Calculations on tetragonal AgAl3CoCu (space group I4/mmm, no. 139) with PET-OMat-S (machine-learned potential) yield a wavenumber of the lowest-lying optical phonon at the Brillouin zone centre (negative if imaginary) of 72.24 cm-1. Calculations on tetragonal NiSiY (space group I41md, no. 109) with SevenNet-0 (machine-learned potential) yield a wavenumber of the lowest-lying optical phonon at the Brillouin zone centre (negative if imaginary) of 92.57 cm-1. With PBEsol, we obtain for CrC (space group Fm-3m) (-3% biaxial strain in the (001) plane, other dimensions held) a wavenumber of the lowest-lying optical phonon at the Brillouin zone centre (negative if imaginary) of 470.7 cm-1. Calculations on hexagonal Al6Ga2Mn (space group P-62m, no. 189) with PBEsol yield a wavenumber of the lowest-lying optical phonon at the Brillouin zone centre (negative if imaginary) of 83.37 cm-1. Calculations on tetragonal BeMg2Te5Zn2 (space group I-4m2, no. 119) with PET-MAD-S 1.6 (machine-learned potential) yield a wavenumber of the lowest-lying optical phonon at the Brillouin zone centre (negative if imaginary) of 42.63 cm-1. Calculations on monoclinic AuCu3Pd (space group C2/c, no. 15) with EAM (force field) yield a wavenumber of the lowest-lying optical phonon at the Brillouin zone centre (negative if imaginary) of 48.71 cm-1. Calculations on rhombohedral GaIn7P5Sb3 (space group R3m, no. 160) with PBEsol yield a wavenumber of the lowest-lying optical phonon at the Brillouin zone centre (negative if imaginary) of 21.78 cm-1. Calculations on hexagonal C3In3Y (space group P63/mmc, no. 194) with PET-OMat-S (machine-learned potential) yield a wavenumber of the lowest-lying optical phonon at the Brillouin zone centre (negative if imaginary) of 44.51 cm-1. With MACE-MPA-0 (machine-learned potential), we obtain for tetragonal LaPt2Zn2 (space group I4/mmm, no. 139) a wavenumber of the lowest-lying optical phonon at the Brillouin zone centre (negative if imaginary) of 61.48 cm-1. Calculations on V2Al (space group I4/mmm) with HSEsol yield a wavenumber of the lowest-lying optical phonon at the Brillouin zone centre (negative if imaginary) of 289.5 cm-1. Calculations on tetragonal Ir2PdPt (space group P4/mmm, no. 123) with HSE06 yield a wavenumber of the lowest-lying optical phonon at the Brillouin zone centre (negative if imaginary) of 96.44 cm-1. Calculations on Zr3PtPdNiGa3 (space group P-62m) with MACE-MPA-0 (machine-learned potential) yield a wavenumber of the lowest-lying optical phonon at the Brillouin zone centre (negative if imaginary) of -50.76 cm-1. With PET-MAD-S 1.6 (machine-learned potential), we obtain for As3N5 (space group C2/c) a wavenumber of the lowest-lying optical phonon at the Brillouin zone centre (negative if imaginary) of -190.0 cm-1. Calculations on cubic Fe6NiPt (space group Fm-3m, no. 225) with EAM (force field) yield a wavenumber of the lowest-lying optical phonon at the Brillouin zone centre (negative if imaginary) of 90.78 cm-1. With PBEsol, we obtain for trigonal lanthanum lutetium oxide (LaLuO3) (space group P3m1, no. 156) a wavenumber of the lowest-lying optical phonon at the Brillouin zone centre (negative if imaginary) of 99.61 cm-1, a mean electronic dielectric constant ε∞ of 4.779, a static refractive index n(0) averaged over directions of 2.186 and a birefringence (ne − no) of -0.034. Calculations on tetragonal Ge4Hf4MoTaZr2 (space group I4mm, no. 107) with PET-OMAD-S (machine-learned potential) yield a wavenumber of the lowest-lying optical phonon at the Brillouin zone centre (negative if imaginary) of 24.35 cm-1.